formula; case; method; remark; shortest intracluster Mn–Mn distance [Å]; distance to the nearest surface N atom [Å]; Bader charge transfer from the cluster to the support (positive when the cluster loses electrons) [e]; cluster-projected net spin moment, Hirshfeld scheme [μB]; adhesion energy relative to the free cluster frozen in its supported geometry (positive = bound) [eV]
Mn cluster with 4 atoms on θ-TaN(0001), the next N sites being fully occupied by NH; most stable three-dimensional or standing geometry; PBEsol; an idealized termination; 2.28; 1.94; 1.54; 0.4; 6.95